Computed values

## CdSi7As2 [I-4m2]
hybrid DFT (HSE06) results
theoretical band gap E$_g$: 0.40 eV

## V$_2$P$_2$O$_7$ [P2$_1$/c, monoclinic]
r²SCAN+U results
formation energy: -2.47 eV atom⁻¹

## (10$\bar{1}$2) CdHgTe$_2$ surface [P3m1, trigonal]
DFT (r2SCAN) results
E$_{surf}$: 0.27 J/m^2

## HfMgCu$_2$O$_4$ [P2/m, monoclinic]
r²SCAN+U results
K$_0$: 136 GPa

## NiNbGe [Pnma, orthorhombic], spin-unpolarized
DFT (r2SCAN) results
formation energy: -0.53 eV atom⁻¹

## Mo$_2$TaS$_6$ [Cmcm, orthorhombic]
DFT (r2SCAN) results
volume: 19.2 Å3/atom

## Be$_7$ZnO$_8$ [C2, monoclinic]
DFT (r2SCAN) results
magnetic moment: 0.00 Bohr magnetons per atom

## Re$_2$ScC$_2$ [R$\bar{3}$m, rhombohedral]
r²SCAN, intrinsic part, bands filled at 300 K results
σ$_{SH}$ (r2SCAN, spin ∥ spin current): 230 ħ/e S/cm
spin-Hall conductivity (SHC) at the r²SCAN level: -273 ħ/e S/cm

## Au$_2$NaK$_2$ [P4$_2$/mnm, tetragonal]
DFT (r2SCAN) results
formation energy: -0.27 eV atom⁻¹

## Mg4Al2Te7 [Cc]
DFT (r2SCAN) results
magnetic moment: 0.00 Bohr magnetons per atom

## MnNi$_2$S$_3$ [P$\bar{3}$m1, trigonal]
r²SCAN with the gap of HSE06, with independent particles results
193 nm k value of the film: 1.37
film refractive index at 193 nm: 2.15

## Au$_3$PdH [P4/nmm, tetragonal]
DFT (r2SCAN) results
D$_{calc}$: 16.48 g/cc
energy relative to competing phases: 52 meV per atom
N(E$_F$): 0.22 per eV per atom

## Hf2CN [P4/mmm]
G0W0@r²SCAN results
G0W0 quasiparticle lifetime of electrons 2 eV above the Fermi level: 9.5 fs
inelastic mean free path (IMFP) of 2 eV electrons from G₀W₀: 9.8 nm
inelastic mean free path (IMFP) of 5 eV electrons from G₀W₀: 1.6 nm
G0W0 quasiparticle lifetime of holes 2 eV below the Fermi level: 18.4 fs
hole IMFP at 2 eV (G0W0): 12.4 nm

## barium selenite [Cc, monoclinic]
DFT (r2SCAN) results
d$_h$: 27.5 pC/N
highest piezoelectric charge constant in shear: 147.7 pC/N
k²_max (thickness-shear mode): 28.7 %

## ZnGeTeO$_6$ [P321, trigonal]
DFT (r2SCAN) results
theoretical band gap E$_g$: 2.45 eV

## CuAlTeSe [I212121], carriers: electrons
a thermal average over PBEsol's bands (fitted to HSE06's, with spin-orbit coupling) results
electron conductivity mass m*$_c$ from the HSE06 band structure: 0.176 m₀

## Sc$_4$Si$_7$ [Fmm2, orthorhombic]
DFT (r2SCAN) results
volume: 16.9 Å3/atom

## SnMg$_2$GeN$_4$ [Pmn2$_1$, orthorhombic]
DFT (r2SCAN) results
volume: 12.7 Å3/atom

## Ir$_3$Ge$_2$ [P$\bar{3}$m1, trigonal]
DFT (r2SCAN) results
rigidity modulus: 75 GPa
tensile modulus: 203 GPa

## VKCl$_6$ [R$\bar{3}$, rhombohedral]
DD-RSH-CAM results
theoretical bandgap difference (lowest direct − fundamental, DD-RSH-CAM): 0.05 eV

## InTi$_2$P [P$\bar{6}$m2, hexagonal]
DFT (r2SCAN) results
D$_{calc}$: 5.45 g/cc
E$_{coh}$ per atom: 4.50 eV atom⁻¹
N(E$_F$): 0.602 per eV per atom

## GaKTe$_2$ [I4/mcm, tetragonal]
r²SCAN+rVV10 results
volume: 31.5 Å3/atom

## MgSi$_8$C$_8$ [R$\bar{3}$m, rhombohedral]
DFT (r2SCAN) results
rigidity modulus: 180 GPa
tensile modulus: 419 GPa

## NbTiCrO$_6$ [P$\bar{4}$2$_1$m, tetragonal]
DFT (r2SCAN) results
remark: the magnetic order is undecided
maximum magnetic moment on an individual atom: 2.39 μ_B
magnetization: 0.36 T
E(lowest non-FM order) − E(FM): 0.0 meV per magnetic atom

## PtZrSi [F$\bar{4}$3m, cubic], carriers: holes
full matrix elements in PBEsol, on HSE06's bands results
full-matrix-element hole mobility: 130 cm²/(V s)

## In$_6$AgPt$_3$ [P$\bar{3}$m1, trigonal], gap: HSE06
Meep, on PBEsol results
mask ΔBF between two pitches: 9.8 nm
dense L/S contrast of the mask: 93.4 %

## (001) α-magnesium silver antimonide surface
r²SCAN+rVV10 results
E$_{surf}$: 0.66 J/m^2

## hafnium silicate [I4$_1$/amd, tetragonal]
DFT (r2SCAN) results
D$_{calc}$: 6.95 g/cc
energy relative to competing phases: -40 meV per atom
E$_{coh}$ per atom: 7.18 eV atom⁻¹
lab value: density = 7 g/cm³ (hafnon, zircon type)

## SiPS [Pnna, orthorhombic]
DFT (r2SCAN) results
theoretical band gap E$_g$: 2.35 eV

## Sc$_5$As$_4$Se [I4/m, tetragonal]
DFT-PBEsol results
electrical resistivity due to phonon scattering at 300 K along the least resistive direction: 16.06 μΩ cm
ratio of the largest to the smallest principal resistivity: 1.04
phonon-limited electrical resistivity at 77 K from the Ziman formula: 1.68 μΩ cm
phonon-limited temperature coefficient of resistivity α (300 K): 0.388 % per K
electron mean free time in the Drude model at 300 K: 22.8 fs
unscreened plasma energy ħω_p calculated with the PBEsol functional: 3.60 eV

## In$_3$Zr$_5$B [P6$_3$/mcm, hexagonal]
DFT-PBEsol results
volume: 20.0 Å3/atom

## TiRb$_2$F$_5$ [P4/mmm, tetragonal]
r²SCAN+rVV10 results
formation energy: -3.43 eV atom⁻¹